We ran r2SCAN on a SnNbTi$_{2}$(001) slab (space group Cmcm) (7.1 Å thick layer) and found that its work function Φ is 4.30 eV. When the (001) surface of Sc6Ag5Sn (space group Immm) (7.2 Å film) is calculated with r2SCAN, the work function Φ is 3.70 eV. When an InAu$_{5}$Pd$_{6}$(001) slab (space group Immm) (6.2 Å thick layer) is calculated with HSE06 (remark: doubtful: the k-mesh, or the interpolation on it, may be too coarse), the work function Φ is 5.10 eV. We ran r2SCAN on a Mo$_{2}$Ta$_{3}$(110) slab (space group I4/mmm) (4.5 Å thick layer) and found that its work function Φ is 4.60 eV. When a PtFeHf$_{4}$(101) slab (space group P4/mcc) (6.3 Å thick layer) is calculated with r2SCAN, the work function Φ is 3.88 eV. When a GaNiYb(001) slab (space group Pnma) (7.3 Å thick layer) is calculated with HSE06, the work function Φ is 2.53 eV. When the (110) surface of MnRuNiAl (space group F-43m) (6.2 Å film) is calculated with HSE06, the work function Φ is 4.37 eV. When a CuNiBa$_{2}$(11$\bar{2}$0) slab (space group R3m) (8.6 Å thick layer) is calculated with r2SCAN, the work function Φ is 2.41 eV. We ran r2SCAN on an Ir$_{2}$Mo(101) slab (space group I4$_{1}$/amd) (7.6 Å thick layer) and found that its work function Φ is 4.84 eV. When a ZnCuAuRh(110) slab (space group F$\bar{4}$3m) (10.6 Å thick layer) is calculated with LDA, the work function Φ is 5.19 eV. When the (110) surface of Sc2TiZn3 (space group P4/mmm) (13.7 Å film) is calculated with SOGGA, the work function Φ is 3.91 eV. We ran HSE06 on a neutral Se vacancy defect (next to 2 Mo and 1 Nb) in a sheet of MoNbSe$_{4}$ (36-site supercell) and found that its work function Φ is 5.54 eV. We ran LDA on a GaTi$_{4}$GeN$_{2}$(11$\bar{2}$0) slab (space group P$\bar{6}$m2) (6.0 Å thick layer) and found that its work function Φ is 3.61 eV. We ran PBEsol on an Al$_{5}$Ni$_{2}$CoRu$_{2}$(110) slab (space group P4/mmm) (6.2 Å thick layer) and found that its work function Φ is 4.91 eV. When a HfLaGe$_{3}$(11$\bar{2}$0) slab (space group P6$_{3}$/mmc) (12.8 Å thick layer) is calculated with HSE06, the work function Φ is 4.15 eV. We ran r2SCAN on a CrRuP$_{2}$(010) slab (space group Pmc2$_{1}$) (12.2 Å thick layer) and found that its work function Φ is 4.09 eV.